DFT results

1. In$_3$PAs$_2$ (Imm2): PBEsol Debye temperature (elastic) 253.2 K
2. intermetallic YbPt$_3$ (Pm$\bar{3}$m): r²SCAN (remark: doubtful) Debye temperature (elastic) 249.8 K
3. Ba$_2$Sc$_2$O$_2$Te$_3$ (C2/m): SevenNet-0 (machine-learned potential) Debye temperature (elastic) 198.4 K
4. ZnSbTe$_2$Cl (C2/m): PET-MAD-S 1.6 (machine-learned potential) Debye temperature (elastic) 145.7 K
5. In$_5$PAsSb$_3$ (Imm2): PET-OMAD-S (machine-learned potential) Debye temperature (elastic) 205.8 K
6. intermetallic ScPd$_4$Au$_5$ (P$\bar{1}$): PBEsol Debye temperature (elastic) 247.0 K
7. Cd$_4$Zn$_2$S$_3$Te$_3$ (Cm): Stillinger-Weber (force field) Debye temperature (elastic) 245.6 K
8. Sc$_4$SbS$_2$ (Cmcm): r²SCAN Debye temperature (elastic) 406.5 K
9. NaLi$_2$MoO$_3$F$_3$ (R3): PBEsol Debye temperature (elastic) 433.7 K
10. Zr6C5O (C2/m): PBEsol Debye temperature (elastic) 713.3 K
11. TiMo$_2$NbC$_4$ (titanium molybdenum niobium carbide) (C2/m): PBEsol Debye temperature (elastic) 802.7 K
12. CaZn$_2$AlSi (calcium zinc aluminum silicide) (Imm2): PBEsol Debye temperature (elastic) 456.5 K
13. Ta2RuNi5 (Cmmm): r²SCAN Debye temperature (elastic) 442.4 K
14. intermetallic Mg$_2$Au$_9$ (C2/m): PBEsol Debye temperature (elastic) 193.7 K
15. RbKMg2BiSb (Imm2): r²SCAN Debye temperature (elastic) 186.8 K
16. intermetallic Sc$_3$Pd$_2$PtSn$_3$ (P$\bar{6}$): PET-OMAD-S (machine-learned potential) Debye temperature (elastic) 297.1 K
17. YBiV2O8 (I-4m2): PBEsol Debye temperature (elastic) 398.7 K
18. CaMgC3 (Pmn21): PET-MAD-S 1.6 (machine-learned potential) Debye temperature (elastic) 521.1 K
19. FrK2AgAu2Bi2 (C2/m): HSE06 Debye temperature (elastic) 114.4 K
20. intermetallic Ta$_2$Cr (I4/mmm): PBEsol Debye temperature (elastic) 239.5 K
21. vanadium monoboride (Pnma): r²SCAN Debye temperature (elastic) 1044 K
22. zirconium(IV) telluride (C2/m): r²SCAN Debye temperature (elastic) 227.0 K
23. Fe5Ni3B4 (Amm2): MACE-MPA-0 (machine-learned potential) Debye temperature (elastic) 634.1 K
24. Mg2CdSc6In3 (C2/m): HSE06 Debye temperature (elastic) 357.0 K